Simulation summary

With HSE06 on r2SCAN geometries, we obtain for a Zn atom (bonded to 4 O and 1 H; to 4 O without the defect; 1.70 Å from the defect) at an O vacancy holding one H (charge -1; as H on metal; the missing O was bonded to 4 Zn; nearest metals Zn at 1.5 Å, Zn at 1.7 Å, In at 2.1 Å, Zn at 2.7 Å and Zn at 3.3 Å) in amorphous In-Ga-Zn oxide (In:Ga:Zn = 1:1:4) (remark: such values missed their lab check; a learned potential made the glass; it may ionize in a larger cell; metals trap two of the electrons, and in HSE06 such forms are almost never as stable as charge +1) a ⁶⁷Zn quadrupole coupling C_Q (eQV_zz/h) of 8.6 MHz.
Calculations on the reaction O-H* + HfCp(OMe)3 → O-Hf(OMe)3* + CpH (HfCp(OMe)3 = (cyclopentadienyl)trimethoxohafnium) on β-Si3N4(0001) surface with OH and NH densities of 6.0 and 6.0 nm⁻², respectively (1.50 nm² supercell, gas pressure 10 Pa) with transition-state theory on rev-vdW-DF2//r2SCAN+rVV10 (remark: this method missed its lab check on sticking probabilities; a higher saddle may lie on the way; the slab has a lower form; with estimated vibrations) yield a log10 of the first-order rate constant for reaction of the adsorbed species, in s⁻¹, at 250 °C of 3.6.
Calculations on the reaction RuF2Cl(g) + e⁻ → RuFCl⁺(g) + F(g) + 2e⁻ with PBE0-D3(BJ)//ωB97X-D3(BJ) (remark: not checked against measurements) yield a thermodynamic threshold (T = 0 K) of 13.38 eV.
With rev-vdW-DF2, we obtain for CH2NH* dissociation to CHNH* + H* on the NiSi(111) surface exposing both Ni and Si (remark: not checked against measurements) a ΔE_rxn (species adsorbed separately) of 0.11 eV.
With r2SCAN+rVV10, we obtain for HCl on clean Ru(10-10) (coverage 1.09 per nm², reacted: split into Cl (on Ru) and H (on Ru), 1 Cl-H bond opened) a net Bader charge on the adsorbate's original atoms of -0.76 e and a Φ(with adsorbate) − Φ(without adsorbate) of 0.26 eV.
Calculations on interstitial iron (Fe(i)) diffusion in α-quartz silicon(IV) oxide (P3221) (path: the lowest for long-range travel along one line, charge +2) with DFT-r2SCAN (remark: the supercell may bias an open shell's anisotropy; not checked against measurements) yield a strain derivative of the migration barrier for biaxial strain in the (001) plane (tensile positive) of 4 meV/%, a minimum strain derivative of the migration barrier over orientations, uniaxial stress along [100] (tensile strain positive) of -16 meV/% and a largest (most positive) strain coefficient of the migration energy among orientations, under uniaxial tension along [100] of 17 meV/%.
Calculations on the 11 non-hydroxyl O atoms (those within 4 Å of the defect) at interstitial H (charge -1; as a hydroxyl; nearest metals Ga at 2.4 Å, In at 2.6 Å, Ga at 2.9 Å, Ga at 3.0 Å and Ga at 3.1 Å) in amorphous In-Ga oxide (In:Ga = 1:1) with DFT-r2SCAN (remark: not checked against measurements; a learned potential made the glass; metals trap two of the electrons, and in HSE06 such forms are almost never as stable as charge +1; includes a lasting rearrangement of the glass; without the cell's charged background, about 0.2 eV higher per unit of positive charge) yield an average initial-state O 1s core-level binding energy shift relative to the same atoms in the defect-free structure of -0.07 eV.
With LAK on r2SCAN geometries, we obtain for an O atom (bonded to 2 Ga and 1 Zn; 3.08 Å from the defect) at an O vacancy (charge +2; the missing O was bonded to 1 In, 2 Ga and 1 Zn; nearest metals In at 2.2 Å, Zn at 2.4 Å, Ga at 2.5 Å, Ga at 2.8 Å and In at 3.1 Å) in non-crystalline InGaZnO4 formed by cooling at 3 kelvin per picosecond (remark: such values missed their lab check; a learned potential made the glass; the sign means little, as η is near 1) a ¹⁷O quadrupole coupling C_Q (eQV_zz/h) of -5.57 MHz.